Within DFT-r2SCAN, As2 Ni1 Zr2 [P63/mmc] is found to have a formation energy from the elements of -1.14 eV per atom. HP3-SiS2 was studied in r2SCAN+rVV10, where its computed band gap Eg equals 3.33 eV. Mo1 Se5 Ti1 V1 [Pmn21] was studied in r2SCAN+rVV10, where its formation energy from the elements equals -0.92 eV per atom. Cs5CuGe2S8 [Immm] was studied in DFT-r2SCAN, where its formation energy from the elements equals -1.00 eV per atom. Within DFT-r2SCAN, Ag2AlBO4 [P21/c] is found to have a mass density of 5.77 g/cm3, an energy above the convex hull of competing phases of 71 meV/atom and an E_coh of 5.22 eV per atom. Cu2 Fe1 K1 O9 V2 [Cmcm] was studied in r2SCAN+U, where its bulk modulus equals 44 GPa. Within DFT-r2SCAN, Ca3Sc [Pbcm] is found to have a site magnetic moment (max.) of 0.47 μB, a μ0M of 0.05 T, an absolute DOS spin polarization at EF of 4 % and an energetic preference for ferromagnetism over the lowest-lying alternative ordering of 15 meV per magnetic atom. Within DFT-r2SCAN, O1 Sn1 Sr1 [P4/nmm] (remark: the magnetic order is undecided) is found to have a site magnetic moment (max.) of 0.24 μB, a μ0M of 0.03 T, an absolute DOS spin polarization at EF of 59 % and an energetic preference for ferromagnetism over the lowest-lying alternative ordering of 0.0 meV per magnetic atom. Ba2 Ga1 O3 [Pc] was studied in DFT-r2SCAN, where its formation energy from the elements equals -2.49 eV per atom. Within DFT-r2SCAN, Al2 Mg1 O6 Ru1 [R-3] is found to have a site magnetic moment (max.) of 1.13 μB and a μ0M of 0.00 T. Co1 Te1 [P63/mmc] was studied in DFT-r2SCAN, where its shear elastic modulus equals 45 GPa and its Young's modulus (Y) equals 114 GPa. H3 Mo2 Re2 [Pbam] was studied in DFT-r2SCAN, where its cell volume per atom equals 9.4 Å^3/atom. Within DFT-r2SCAN, Mo1 N4 Ti2 [P2/m] is found to have a net magnetic moment μ of 0.00 μB/atom. Measurements on FeF3 (R-3c) find a saturation magnetisation of 0.004 T (300 K, weak net moment of antiferromagnet). Measurements on FeF3 (pyrochlore, Fd-3m) find an ordered moment of 3.32 μB (for Fe, neutron diffraction). FeF3 [P21/m] was studied in r2SCAN+U, where its site magnetic moment (max.) equals 4.09 μB, its μ0M equals 0.00 T and its energetic preference for ferromagnetism over the lowest-lying alternative ordering equals -126 meV per magnetic atom. Ni1 O3 Te1 [R-3] was studied in r2SCAN+rVV10, where its net magnetic moment μ equals 0.00 μB/atom. Cu1 Ga1 P2 Sr1 [P21/c] was studied in DFT-r2SCAN, where its computed lowest direct bandgap equals 0.69 eV. Within r2SCAN+rVV10, ZrNb2O7 [P2/c] is found to have a net magnetic moment μ of 0.00 μB/atom. Within r2SCAN+U+rVV10, CrWO2Cl4 [C2/m] is found to have a mass density of 4.47 g/cm3 and an energy above the convex hull of competing phases of 66 meV/atom. Au4MoTe4 [P-1] was studied in r2SCAN+rVV10, where its mass density equals 10.51 g/cm3, its energy above the convex hull of competing phases equals 103 meV/atom, its E_coh equals 3.51 eV per atom and its density of states at the Fermi level equals 0.30 per eV per atom. Within DFT-r2SCAN, Si2 V1 W1 [P2/m] is found to have a cell volume per atom of 13.7 Å^3/atom. Al1 Fe2 Os1 [P42/mmc] was studied in r2SCAN with spin-orbit coupling, self-consistent, where its K (self-consistent r2SCAN+SOC) equals -3.26 MJ/m³ and its self-consistent r2SCAN magnetic anisotropy energy per magnetic atom equals -0.526 meV. Within r2SCAN+rVV10, Ni2 Te3 Zr1 [P21/m] is found to have a cell volume per atom of 23.9 Å^3/atom. Within DFT-r2SCAN, Y8MnFe4Sc2GaO24 [P21/c] is found to have a cell volume per atom of 11.5 Å^3/atom. C1 Ge1 Mn2 Mo1 [Cmcm] was studied in DFT-r2SCAN, where its net magnetic moment μ equals 0.00 μB/atom. Cu2 Ge2 Zn1 [P63/mmc] was studied in DFT-r2SCAN, where its cell volume per atom equals 15.6 Å^3/atom. Within DFT-HSE06, Ag1 B1 S2 [I-42d] is found to have a computed band gap Eg of 3.01 eV. Within GW (G₀W₀@r2SCAN), Li1 Lu1 N4 O12 [P1] is found to have a computed band gap Eg of 8.85 eV. Cu1 Fe1 O2 [Pna21] was studied in r2SCAN+U, where its shear elastic modulus equals 22 GPa and its Young's modulus (Y) equals 63 GPa. Within DFT-r2SCAN, Ga3 O7 V1(001) surface [C2] is found to have a surface formation energy of 1.09 J m-2. Within r2SCAN+rVV10, WSe3 [P21/m] is found to have a formation energy from the elements of -0.25 eV per atom. Within r2SCAN+rVV10, La1 Mn1 O6 Ru1 [P312] is found to have a formation energy from the elements of -2.27 eV per atom. Within DFT-r2SCAN, Al1 Li1 Pt2(010) surface [P21] is found to have a surface formation energy of 1.42 J m-2.